Zn2ZrSn3O10 [Cm] was studied in hybrid DFT (HSE06), where its conduction-band effective mass equals 0.33 m_e.
Ga3SiCP3 [Pm] was studied in MS-B86bl, where its conduction-band effective mass equals 0.24 m_e.
SrMg4O5 [C2/m] was studied in DFT (PBEsol), where its conduction-band effective mass equals 0.34 m_e.
Sr3BeN2O [P4/mmm] was studied in DFT (PBEsol), where its conduction-band effective mass equals 0.29 m_e.
Ga2AlBAs4 [Cm] was studied in DFT (r2SCAN), where its conduction-band effective mass equals 0.28 m_e.
Within hybrid DFT (HSE06), CsRhS2 [C2/m] (remark: doubtful) is found to have a conduction-band effective mass of 0.39 m_e.
Sb2Ga2O4SeS [I4mm] was studied in hybrid DFT (HSE06), where its conduction-band effective mass equals 0.32 m_e.
Mg2Cd3STe4 [Imm2] was studied in DFT (r2SCAN), where its conduction-band effective mass equals 0.16 m_e.